formula & symmetry & theory & result \\
\hline
rhombohedral MgC$_2$S$_2$O$_6$F$_6$ (Mg(OTf)2) & R$\bar{3}$ & r²SCAN+rVV10 & electrons per atom (filled shells, F 2p) 5.3; band centre from the valence band top (filled shells, F 2p) -4.65 eV \\
monoclinic CaMgAg$_2$Sb$_2$ & Pm & r2SCAN & electrons per atom (filled shells, Ag 4d) 9.8; band centre from the Fermi level (filled shells, Ag 4d) -5.83 eV; electrons per atom (filled shells, Sb 5s) 1.8; band centre from the Fermi level (filled shells, Sb 5s) -9.81 eV; electrons per atom (filled shells, Sb 5p) 4.5; band centre from the Fermi level (filled shells, Sb 5p) -2.93 eV \\
rhombohedral RhPt & R$\bar{3}$m & r2SCAN & electrons per atom (filled shells, Rh 4d) 8.2; band centre from the Fermi level (filled shells, Rh 4d) -2.81 eV; electrons per atom (filled shells, Pt 5d) 8.9; band centre from the Fermi level (filled shells, Pt 5d) -3.87 eV \\
rhombohedral BiAuSeS & R3m & r²SCAN+rVV10 & electrons per atom (filled shells, Bi 6s) 2.0; band centre from the valence band top (filled shells, Bi 6s) -10.19 eV; electrons per atom (filled shells, Bi 6p) 2.2; electrons per atom (filled shells, Au 5d) 9.6; band centre from the valence band top (filled shells, Au 5d) -2.77 eV; electrons per atom (filled shells, Se 4p) 4.6 \\
cubic CuZn$_7$ & Fm$\bar{3}$m & r2SCAN & electrons per atom (filled shells, Cu 3d) 9.8; band centre from the Fermi level (filled shells, Cu 3d) -3.59 eV; electrons per atom (filled shells, Zn 3d) 10; band centre from the Fermi level (filled shells, Zn 3d) -8.10 eV \\
TiCr3Ni12 & P4/mmm & r2SCAN & electrons per atom (filled shells, Ti 3d) 3.0; band centre from the Fermi level (filled shells, Ti 3d) -2.84 eV; electrons per atom (filled shells, Cr 3d) 5.1; band centre from the Fermi level (filled shells, Cr 3d) -2.41 eV; electrons per atom (filled shells, Ni 3d) 8.8; band centre from the Fermi level (filled shells, Ni 3d) -2.13 eV \\
monoclinic GaBr$_3$ (gallium bromide) & P2$_1$/c & r²SCAN+rVV10 & electrons per atom (filled shells, Ga 4s) 1.0; band centre from the valence band top (filled shells, Ga 4s) -6.95 eV; electrons per atom (filled shells, Ga 4p) 1.6; electrons per atom (filled shells, Br 4p) 5.3; band centre from the valence band top (filled shells, Br 4p) -1.51 eV \\
tetragonal Pd$_5$SbSe & P4/mmm & r2SCAN & electrons per atom (filled shells, Pd 4d) 9.3; band centre from the Fermi level (filled shells, Pd 4d) -2.97 eV; electrons per atom (filled shells, Sb 5s) 1.6; band centre from the Fermi level (filled shells, Sb 5s) -10.21 eV; electrons per atom (filled shells, Sb 5p) 3.2; band centre from the Fermi level (filled shells, Sb 5p) -4.67 eV \\
triclinic V$_3$SeI$_3$Br$_4$ & P1 & r²SCAN+U+rVV10 & electrons per atom (filled shells, Br 4p) 5.4; band centre from the valence band top (filled shells, Br 4p) -3.05 eV \\
CeAu2Al2 & P4/nmm & r2SCAN & electrons per atom (filled shells, Ce 5d) 2.2; band centre from the Fermi level (filled shells, Ce 5d) -2.28 eV; electrons per atom (filled shells, Ce 4f) 1.1; band centre from the Fermi level (filled shells, Ce 4f) -0.45 eV; electrons per atom (filled shells, Au 5d) 9.5; band centre from the Fermi level (filled shells, Au 5d) -5.43 eV \\
Ca2Pd3ZnGe4 & P-4m2 & r2SCAN & electrons per atom (filled shells, Pd 4d) 9.3; band centre from the Fermi level (filled shells, Pd 4d) -3.65 eV; electrons per atom (filled shells, Zn 3d) 10; band centre from the Fermi level (filled shells, Zn 3d) -7.50 eV; electrons per atom (filled shells, Ge 4s) 1.6; band centre from the Fermi level (filled shells, Ge 4s) -8.71 eV \\
monoclinic Cs$_2$Ag$_2$PaSe$_4$ & C2/m & r²SCAN+rVV10 & electrons per atom (filled shells, Cs 5p) 6.0; band centre from the valence band top (filled shells, Cs 5p) -9.53 eV; electrons per atom (filled shells, Ag 4d) 9.8; band centre from the valence band top (filled shells, Ag 4d) -4.52 eV; electrons per atom (filled shells, Pa 6d) 2.4; electrons per atom (filled shells, Pa 5f) 1.9 \\
SrScNpO6 & P-31c & r2SCAN & electrons per atom (filled shells, O 2p) 4.7; band centre from the valence band top (filled shells, O 2p) -1.93 eV \\
monoclinic Y$_2$ScCrS$_6$ & P2$_1$/c & r2SCAN & electrons per atom (filled shells, Y 4d) 1.7; electrons per atom (filled shells, Sc 3d) 1.6; electrons per atom (filled shells, Cr 3d) 4.7; band centre from the valence band top (filled shells, Cr 3d) -2.18 eV; electrons per atom (filled shells, S 3p) 4.8; band centre from the valence band top (filled shells, S 3p) -2.44 eV \\
monoclinic Tl$_2$(OH)Br & P2$_1$/m & r²SCAN+rVV10 & electrons per atom (filled shells, Tl 6s) 1.8; band centre from the valence band top (filled shells, Tl 6s) -3.65 eV; electrons per atom (filled shells, Tl 6p) 0.8; band centre from the valence band top (filled shells, Tl 6p) -2.83 eV; electrons per atom (filled shells, O 2p) 4.9; band centre from the valence band top (filled shells, O 2p) -2.92 eV \\
monoclinic C$_{14}$H$_{10}$F$_4$I$_2$N$_6$ & P2$_1$/c & r²SCAN+rVV10 & electrons per atom (filled shells, I 5p) 4.8; band centre from the valence band top (filled shells, I 5p) -1.98 eV; electrons per atom (filled shells, F 2p) 5.2; band centre from the valence band top (filled shells, F 2p) -6.63 eV \\
orthorhombic CsTl$_2$MgCl$_5$ & Immm & r²SCAN+rVV10 & electrons per atom (filled shells, Cs 5p) 6.0; band centre from the valence band top (filled shells, Cs 5p) -6.71 eV; electrons per atom (filled shells, Tl 6s) 2.0; band centre from the valence band top (filled shells, Tl 6s) -3.13 eV; electrons per atom (filled shells, Tl 6p) 0.7; electrons per atom (filled shells, Cl 3p) 5.6 \\
hexagonal La$_3$RhPdPtSn$_3$ & P$\bar{6}$ & r2SCAN & electrons per atom (filled shells, La 5d) 2.1; band centre from the Fermi level (filled shells, La 5d) -2.46 eV; electrons per atom (filled shells, La 4f) 0.2; band centre from the Fermi level (filled shells, La 4f) -1.85 eV; electrons per atom (filled shells, Rh 4d) 8.4; band centre from the Fermi level (filled shells, Rh 4d) -2.32 eV \\
monoclinic B$_2$H$_6$ (boroethane) & P2$_1$/c & r²SCAN+rVV10 & electrons per atom (filled shells, B 2p) 2.4; band centre from the valence band top (filled shells, B 2p) -2.14 eV; electrons per atom (filled shells, H 1s) 0.9; band centre from the valence band top (filled shells, H 1s) -2.81 eV \\
monoclinic Cs$_2$Mo$_3$O(PO$_4$)(P$_2$O$_7$)$_2$ & P2$_1$/m & r²SCAN+U & electrons per atom (filled shells, O 2p) 5.0; band centre from the valence band top (filled shells, O 2p) -4.67 eV \\
tetragonal Be$_2$GeSiN$_4$ & I$\bar{4}$ & r2SCAN & electrons per atom (filled shells, N 2p) 4.3; band centre from the valence band top (filled shells, N 2p) -2.94 eV \\
monoclinic C$_8$H$_{11}$FN$_6$O$_7$ & Cc & r²SCAN+rVV10 & electrons per atom (filled shells, C 2p) 2.1; band centre from the valence band top (filled shells, C 2p) -6.11 eV; electrons per atom (filled shells, H 1s) 0.5; band centre from the valence band top (filled shells, H 1s) -7.13 eV; electrons per atom (filled shells, O 2p) 4.7; band centre from the valence band top (filled shells, O 2p) -3.38 eV \\
Ba2Rh & P63mc & r²SCAN+rVV10 & electrons per atom (filled shells, Ba 5p) 6.0; band centre from the Fermi level (filled shells, Ba 5p) -13.63 eV; electrons per atom (filled shells, Rh 4d) 9.1; band centre from the Fermi level (filled shells, Rh 4d) -1.45 eV \\
Zr6AlN & R-3 & r2SCAN & electrons per atom (filled shells, Zr 4d) 3.0; band centre from the Fermi level (filled shells, Zr 4d) -1.52 eV; electrons per atom (filled shells, Al 3p) 2.5; band centre from the Fermi level (filled shells, Al 3p) -1.96 eV; electrons per atom (filled shells, N 2p) 4.1; band centre from the Fermi level (filled shells, N 2p) -4.99 eV \\
orthorhombic In$_3$Ga$_4$Sn$_4$ & Amm2 & r2SCAN & electrons per atom (filled shells, In 5s) 1.3; band centre from the Fermi level (filled shells, In 5s) -4.59 eV; electrons per atom (filled shells, In 5p) 1.7; band centre from the Fermi level (filled shells, In 5p) -4.07 eV; electrons per atom (filled shells, Ga 4s) 1.3; band centre from the Fermi level (filled shells, Ga 4s) -5.46 eV \\
rhombohedral Cr$_2$(SO$_4$)$_3$ (chromic sulphate) & R$\bar{3}$ & r²SCAN+U & electrons per atom (filled shells, Cr 3d) 4.0; band centre from the valence band top (filled shells, Cr 3d) -2.23 eV; electrons per atom (filled shells, S 3p) 1.2; band centre from the valence band top (filled shells, S 3p) -6.78 eV; electrons per atom (filled shells, O 2p) 4.9; band centre from the valence band top (filled shells, O 2p) -3.50 eV \\
tetragonal Sr$_3$Sn$_2$N$_2$ & I4/mmm & r2SCAN & electrons per atom (filled shells, Sn 5s) 1.6; band centre from the Fermi level (filled shells, Sn 5s) -6.93 eV; electrons per atom (filled shells, Sn 5p) 2.8; band centre from the Fermi level (filled shells, Sn 5p) -2.29 eV; electrons per atom (filled shells, N 2p) 4.5; band centre from the Fermi level (filled shells, N 2p) -2.27 eV \\
La14YSc & P4/mmm & r2SCAN & electrons per atom (filled shells, Sc 3d) 1.4; band centre from the Fermi level (filled shells, Sc 3d) -0.68 eV \\
tetragonal BaPd$_2$GaSn & P4/nmm & r2SCAN & electrons per atom (filled shells, Ga 4p) 2.1; band centre from the Fermi level (filled shells, Ga 4p) -2.65 eV; electrons per atom (filled shells, Sn 5s) 1.5; band centre from the Fermi level (filled shells, Sn 5s) -7.44 eV; electrons per atom (filled shells, Sn 5p) 3.0; band centre from the Fermi level (filled shells, Sn 5p) -2.57 eV \\
orthorhombic Mn$_2$(SO$_3$)(OH)$_2$ & Pnma & r²SCAN+U & electrons per atom (filled shells, Mn 3d) 5.2; band centre from the valence band top (filled shells, Mn 3d) -2.52 eV; electrons per atom (filled shells, H 1s) 0.3; band centre from the valence band top (filled shells, H 1s) -6.97 eV; electrons per atom (filled shells, S 3p) 2.1; band centre from the valence band top (filled shells, S 3p) -6.47 eV \\
triclinic NH$_4$Sb(PO$_4$)F·H$_2$O & P$\bar{1}$ & r²SCAN+rVV10 & electrons per atom (filled shells, F 2p) 5.6; band centre from the valence band top (filled shells, F 2p) -4.15 eV \\
tetragonal Mg$_6$GaSn & P4/mmm & r2SCAN & electrons per atom (filled shells, Ga 4s) 1.7; band centre from the Fermi level (filled shells, Ga 4s) -6.09 eV; electrons per atom (filled shells, Ga 4p) 3.6; band centre from the Fermi level (filled shells, Ga 4p) -2.39 eV; electrons per atom (filled shells, Sn 5s) 1.8; band centre from the Fermi level (filled shells, Sn 5s) -7.47 eV \\